Task: estimate the DFT (r2SCAN) result for a Zn atom (bonded to 4 O; 3.04 Å from the defect) at interstitial H (charge -1; as a hydroxyl; nearest metals Zn at 2.5 Å, In at 2.7 Å, In at 2.9 Å, Zn at 3.0 Å and In at 3.4 Å) in a-InGaZnO₄ at a low density of 5.24 g/cm³ (remark: not checked against measurements; a learned potential made the glass; the structure isn't a minimum in HSE06; it may ionize in a larger cell; metals trap two of the electrons, and in HSE06 such forms are almost never as stable as charge +1; without the cell's charged background, about 0.2 eV higher per unit of positive charge; with the core hole its sign may differ).
Answer: initial-state Zn 1s core-level binding energy shift relative to the Zn average in the defect-free film 0.17 eV and initial-state Zn 1s core-level binding energy shift relative to the same atom in the defect-free structure -0.10 eV